{"compound": "Au7Cu", "space_group": "Fm-3m, cubic", "method": "EAM (force field)", "remark": "without LO-TO splitting", "highest Γ-point phonon frequency [cm-1]": 139}